Compound; Symmetry; Theory; Heat of formation [eV atom⁻¹]; lab value
Zr4Nb4Si8Sb4Se3S; P4mm; r²SCAN; -0.8; -
MoTeSe; C2/m; rev-vdW-DF2; -0.4; -
WHf16Mg15N32; Pmm2; r²SCAN; -1.6; -
Ca3CsO; P4/nmm; r²SCAN; -1.0; -
La23RuO48; Pm; r²SCAN; -3.0; -
beta-InSe; -; r2SCAN+rVV10; -0.7; InSe (phase not stated): formation enthalpy -28 kcal/mol (298 K)
MoTi4B2HTe; C2/m; r²SCAN; -0.6; -
GdNaCl4; P-1; r²SCAN; -2.4; -